| crystal | symmetry | system | functional | result |
|---|---|---|---|---|
| IrAgBi2O8 | P2/m, No. 10 | - | r²SCAN | mean density of states in a window of roughly ±0.4 eV centred on EF 0.445 states/eV per atom |
| Zr12PdIn3 | P4/mmm, No. 123 | - | WC | mean density of states in a window of roughly ±0.4 eV centred on EF 1.049 states/eV per atom |
| CuPtCo2O4 | P2/m, No. 10 | - | PBEsol | mean density of states in a window of roughly ±0.4 eV centred on EF 0.463 states/eV per atom; E_mix (ref. PtCoO2 and CuCoO2, both R-3m) 22.30 meV atom⁻¹ |
| TaMoS3Se | P3m1, No. 156 | neutral vacancy on the molybdenum sublattice (V_Mo) (next to 3 S and 3 Se), 36 atoms/cell | HSE06 | mean density of states in a window of roughly ±0.4 eV centred on EF 0.396 states/eV per atom |
| HfZnAl2 | P4/mmm | Cu substituting for Zn, 1 in 8 | WC | mean density of states in a window of roughly ±0.4 eV centred on EF 0.266 states/eV per atom |
| NbW2C3 | P-6m2, No. 187 | - | PBEsol | mean density of states in a window of roughly ±0.4 eV centred on EF 0.380 states/eV per atom |
| Pt13Ni3 | Amm2, No. 38 | - | PBEsol | mean density of states in a window of roughly ±0.4 eV centred on EF 1.488 states/eV per atom; degree of spin polarisation around EF -22.11 %; largest single-site spin moment (m_max) 0.830 μ_B |
| HfZr12Al3 | P4/mmm, No. 123 | neutral vacancy on the zirconium sublattice (V_Zr) (site 5 of 5), 32 atoms/cell | PBEsol | mean density of states in a window of roughly ±0.4 eV centred on EF 1.075 states/eV per atom |
| Y2Pd2Ga | P4/mbm, No. 127 | - | r²SCAN+D3(BJ)-ATM | mean density of states in a window of roughly ±0.4 eV centred on EF 0.551 states/eV per atom |
| NbMoSe3Te | P-3m1 | Bi substituting for Se (site 3 of 3), 1 in 18 | rVV10 | mean density of states in a window of roughly ±0.4 eV centred on EF 0.622 states/eV per atom |
| HfTa4Nb2C7 | P-1 | neutral H interstitial, 28-atom cell | HISS | mean density of states in a window of roughly ±0.4 eV centred on EF 0.213 states/eV per atom |
| Mn2FeAl3 | P4/mmm | Pb substituting for Al (13-fold site), 1 in 12 | r²SCAN | mean density of states in a window of roughly ±0.4 eV centred on EF 0.621 states/eV per atom; degree of spin polarisation around EF -29.29 %; net spin magnetization integrated over the cell 24.95 μ_B; largest single-site spin moment (m_max) 3.352 μ_B |
| LaRu2In2B | P4/mmm | Ga substituting for B, 1 in 4 | MS0 | mean density of states in a window of roughly ±0.4 eV centred on EF 0.362 states/eV per atom |
| Nb2V5Mo5 | C2/m | neutral Mo-on-Nb antisite, 36-atom cell | PBEsol | mean density of states in a window of roughly ±0.4 eV centred on EF 0.882 states/eV per atom |
| BaCa2RuFe2O9 | P3m1, No. 156 | - | r²SCAN | mean density of states in a window of roughly ±0.4 eV centred on EF 0.179 states/eV per atom; degree of spin polarisation around EF 4.51 %; largest single-site spin moment (m_max) 3.546 μ_B |
| ordered PdGe0.25Si0.75 | Pm, No. 6 | zinc-on-silicon substitution (Zn_Si) (site 3 of 3), 1 out of 12 | HSEsol | mean density of states in a window of roughly ±0.4 eV centred on EF 0.210 states/eV per atom |
| WP2 | C2/m, No. 12 | chlorine-on-phosphorus substitution (Cl_P) (6-fold site), 1 out of 24 | HSE06 | mean density of states in a window of roughly ±0.4 eV centred on EF 0.222 states/eV per atom |
| Bi5S7 | C2/m, No. 12 | neutral vacancy on the bismuth sublattice (V_Bi) (site 1 of 3), 36 atoms/cell | r²SCAN+rVV10 | mean density of states in a window of roughly ±0.4 eV centred on EF 0.007 states/eV per atom |
| MgCu5 | F-43m, No. 216 | lead-on-magnesium substitution (Pb_Mg), 1 out of 4 | GAM | mean density of states in a window of roughly ±0.4 eV centred on EF 0.331 states/eV per atom |
| Pt2PdAl | P4/mbm, No. 127 | mercury-on-aluminum substitution (Hg_Al), 1 out of 8 | LDA | mean density of states in a window of roughly ±0.4 eV centred on EF 0.593 states/eV per atom |
| Zr3MoHf2Ta2C4N4 | C2/m, No. 12 | - | r²SCAN | mean density of states in a window of roughly ±0.4 eV centred on EF 0.299 states/eV per atom |
| Ca2RuIr3Si4 | P-4m2, No. 115 | lanthanum-on-calcium substitution (La_Ca), 1 out of 8 | HSE06 | mean density of states in a window of roughly ±0.4 eV centred on EF 0.324 states/eV per atom |
| Mg9AgIn2 | P4/mmm, No. 123 | - | mBEEF | mean density of states in a window of roughly ±0.4 eV centred on EF 0.401 states/eV per atom |
| Sc6Se5S | C2/m | neutral S interstitial, 36-atom cell | PBEsol | mean density of states in a window of roughly ±0.4 eV centred on EF 0.436 states/eV per atom |